First-principles data

crystal & symmetry & system & theory & remark & result \\
\hline
Ag$_2$Pt$_7$ & P-31m & Co-on-Pt substitution (next to 6 Ag and 6 Pt), 1/21 substitution & GGA-PBEsol & - & unit-cell parameter a 4.777 Å; cell parameter along the c axis 6.902 Å; average bond length at the dopant site (12 nearest neighbors) 2.743 Å; ΔV$_{atom}$/V$_{atom}$ -0.772 % \\
ZnRu$_2$Cr(110) & P4/mmm & film thickness 4.1 Å & HSE06 hybrid DFT & - & DOS within ~0.2 eV of E$_F$ 0.417 states/eV per atom \\
Cd$_2$GeSe$_4$(101) & I-42m & film thickness 21.0 Å & GGA-PBEsol & - & ionization potential (IP) 5.8 eV \\
Al$_8$IrTiHf & I4/mmm & - & HSE06 hybrid DFT & - & V/N 16 Å³ per atom \\
ordered Hg$_{0.4}$Zn$_{0.6}$Se$_{0.2}$Te$_{0.8}$(11-20) & R3m & film thickness 6.5 Å & HISS & - & calculated band gap 2.2 eV \\
CdHgTe2 & P21/c & sheet, 2 layers & HSE06+D3(BJ) & - & calculated E$_g$ (direct) 1.490 eV; direction-averaged hole mass m$_h$ (harmonic mean) 0.273 m₀ \\
IrScY(10-10) & P-62m & film thickness 6.1 Å & HLE17 & - & calculated band gap 0.0 eV \\
Sn$_2$Pt$_9$Hf & P4/mmm & neutral vacancy on the Pt sublattice (site 3 of 4), supercell of 24 atoms & rVV10 & doubtful: the average over energy may be far from the value at the Fermi level itself, and can even change the other way & DOS within ~0.4 eV of E$_F$ 0.357 states/eV per atom \\